Calculated properties

HSE06 gives V_O–Ti_Zr in monoclinic ZrO₂ (charge 0, spin 1, on the O site with 3 Zr at a mean 2.09 Å, about C1 symmetry, nucleus: O with 4 Zr at 2.13 to 2.31 Å, 6.09 Å from the atom with the most spin) a ¹⁷O isotropic hyperfine coupling constant of -5.57 MHz, a ¹⁷O dipolar hyperfine coupling T (A∥ = a_iso + 2T) of -0.57 MHz, a ¹⁷O nuclear quadrupole coupling e²Qq/h of -0.97 MHz, a η_EFG of 0.50, a N↑ − N↓ in the atom's Voronoi cell of 0.008 electrons and a s-projected spin magnetization within the atom's PAW sphere of 0.001 electrons.
DD-PBE0 on HSE06 geometries predicts that In on Hf's site in HfO2 [Pca21] (charge -2, spin 1/2, about C1 symmetry, nucleus: O with 3 Hf at 2.08 to 2.17 Å, 2.53 Å from the atom with the most spin) (remark: this charge is never the stable one; the electron may be partly the host's own) has a ¹⁷O isotropic hyperfine coupling constant of -56.5 MHz, a ¹⁷O dipolar hyperfine coupling T (A∥ = a_iso + 2T) of -4.86 MHz and a N↑ − N↓ in the atom's Voronoi cell of 0.058 electrons.
r2SCAN on HSE06 geometries predicts that V_Al–C_Al in sapphire (Al₂O₃) (charge +2, spin 2, about C1 symmetry, nucleus: O with 3 Al at 1.87 to 1.94 Å, 9.35 Å from the atom with the most spin, mean of 2 alike) (remark: the ground state is unsure; in a test radical the isotropic part was over 25% off the all-electron value) has a ¹⁷O isotropic hyperfine coupling constant of -21.7 MHz and a ¹⁷O dipolar hyperfine coupling T (A∥ = a_iso + 2T) of -27.0 MHz.